Simulation summary

| formula | system | method | remark | result |
|---|---|---|---|---|
| cuprite copper(I) oxide | point defect Pt_Cu | r2SCAN with HSE06 band edges | - | highest stable charge q 1 e; lowest stable defect charge state -1 e |
| amorphous In-Ga-Zn-O (In:Ga:Zn = 2:1:2) | O atom (bonded to 1 Ga and 3 Zn; 2.64 Å from the defect) at an O vacancy holding one H (charge +1; as H on metal; the missing O was bonded to 2 In and 2 Zn; nearest metals Zn at 1.8 Å, Zn at 1.9 Å, In at 2.2 Å, In at 2.6 Å and Ga at 3.4 Å) | r²SCAN | not checked against measurements; a learned potential made the glass; without the cell's charged background, about 0.2 eV higher per unit of positive charge; with the core hole its sign may differ | O 1s binding energy shift in the initial-state approximation, relative to the O mean in the pristine film 0.61 eV; initial-state O 1s core-level binding energy shift relative to the same atom in the defect-free structure 0.02 eV |
| wurtzite AlN doped with 16.7% Gd on the cation sites | (0001) growth plane, +3% biaxial strain, one quasi-random Al40Gd8N48 simulation cell, free of domain walls | r²SCAN | not checked against measurements | stress-form piezoelectric constant (e33) 2.09 C/m²; stress-form piezoelectric constant (e31) -0.49 C/m²; stress-form piezoelectric constant (e15) -0.17 C/m²; piezoelectric modulus e31,f of a laterally clamped film -1.36 C/m² |
| MoO2Cl2* → MoOCl2* + O* on Mo(110) precovered with 23.2 B/nm² | surface cell area 1.12 nm² | harmonic transition-state theory on rev-vdW-DF2 | this method missed its lab check on clean surfaces' barriers; may be too fast, as any rise to the separated fragments isn't counted | log10 of the forward rate constant in s⁻¹ at 200 °C 7.5; log10 of the forward rate constant in s⁻¹ at 300 °C 8.3; log10 of the forward rate constant in s⁻¹ at 400 °C 8.9; log10 of the reactive uptake coefficient per gas-surface collision at T = 300 °C 0.0 |